| Compound | Space group | System | Theory | Result |
|---|---|---|---|---|
| Cu2HgSnSe3S | Cm | - | DFT-r2SCAN | elastic shear modulus 22 GPa; elastic modulus (E) 60 GPa |
| BaLa8CoSi6O26 | P3 | O self-interstitial (O(i)) | r2SCAN+U | E_bind (single O interstitial) 0.10 eV; relaxation volume of one O interstitial 4.4 Å³; change in the cell's net magnetic moment due to a single oxygen interstitial 0.00 μB; magnitude of the volume change on inserting one O atom 4.43 Å³ |
| MoOsBe | Pnma | - | DFT-r2SCAN | density 13.16 g/cm³; ΔE vs. competing phases 89 meV per atom; cohesion energy 6.00 eV atom⁻¹; electronic density of states at the Fermi level N(EF) 0.47 per eV per atom |
| Na2MnO3 | C2/m | - | r2SCAN+U | elastic shear modulus 77 GPa; elastic modulus (E) 189 GPa |
| Sc7GeS5 | Cmcm | - | DFT-HSE06 | computed bandgap energy 0.00 eV |
| CdSnSbP | Cc | - | r2SCAN+rVV10 | ΔEf -0.09 eV atom⁻¹ |
| Ge2SiSe6 | C2/c | Si-site Fe (FeSi) | the study of a defect (r2SCAN+rVV10, against HSE06's band edges) | defect formation energy E_f (EF at midgap, most favorable chemical potentials) 0.59 eV; formation energy of the defect on its preferred site (Fermi level at midgap, most favourable chemical potentials) 0.59 eV |
| HgZn2Te3 | Cc | - | r2SCAN+rVV10 | elastic shear modulus 21 GPa; elastic modulus (E) 54 GPa |
| Y10Tl4C3 | I4/mmm | - | DFT-r2SCAN | V/N 24.7 Å³/atom |
| Ra2Mg16In | R3m | - | DFT-r2SCAN | V/N 27.1 Å³/atom |
| SrNiP | P-6m2 | - | DFT-r2SCAN | net spin moment 0.00 μB/atom |
| Ho2Hg3Pb3 | Pmmm | - | DFT-r2SCAN | elastic shear modulus 17 GPa; elastic modulus (E) 48 GPa |
| AuTa11N12 | R32 | - | DFT-r2SCAN | V/N 10.9 Å³/atom |
| SrCu2Zn3 | Cmcm | - | DFT-r2SCAN | density 6.45 g/cm³; ΔE vs. competing phases -20 meV per atom; cohesion energy 2.54 eV atom⁻¹; electronic density of states at the Fermi level N(EF) 0.38 per eV per atom |
| FeCo10B3 | Fm-3m | - | DFT-r2SCAN | ΔEf -0.08 eV atom⁻¹ |
| Sc3MoN4 | P2/c | - | r2SCAN+rVV10 | ΔEf -1.85 eV atom⁻¹ |